First-principles data

the gas-phase reaction W(OH)3Cl2 + H2O → W(OH)4Cl + HCl was studied in ωB97X-D3(BJ), where its W-O distance (new bond, first product) equals 1.89 Å, its W–O Mayer bond order in the first product (new bond) equals 1.18, its Hirshfeld partial charge on the W atom of the first product equals 0.77 e, its new H–Cl bond length in the second product equals 1.28 Å and its Mayer bond order between the newly bonded H and Cl atoms in the second product equals 0.99.
Within B3LYP-D4/C-PCM, the second TS in the aqueous W-O bond-breaking reaction between HF and the WO$_2$(OH)-OWO$_2$OH cluster model of WO$_3$ (1 further explicit water, etchant at 1 mol/L, a path on which the metal first binds the new group; at this point: W-O breaks) (remark: the vibrations don't confirm a saddle) is found to have a d(W–O) for the bond to the leaving group of 3.129 Å.
the gas-phase protolysis WO2(CH3O)Cl + CH3OH → WO2(CH3O)2 + HCl was studied in ωB97X-D3(BJ), where its W-O distance (new bond, first product) equals 1.86 Å, its W–O Mayer bond order in the first product (new bond) equals 1.05, its Hirshfeld partial charge on the W atom of the first product equals 0.89 e, its new H–Cl bond length in the second product equals 1.28 Å and its Mayer bond order between the newly bonded H and Cl atoms in the second product equals 0.99.